Calculated properties

DFT-PBEsol predicts that Os2CeB2 [Fddd] (compare: elements) has a GGA-PBEsol atomic volume of 14.58 Å3/atom, a PBEsol formation energy of -0.417 eV per atom and a PBEsol max. site moment of 0.00 Bohr magnetons.